Simulation summary

Within B2GP-PLYP-D3(BJ)//ωB97X-D3(BJ), the gas-phase dissociative electron attachment e⁻ + SiHEt3 → SiEt3 + H⁻ (remark: not checked against measurements) is found to have a thermochemical threshold at 0 K of 3.40 eV.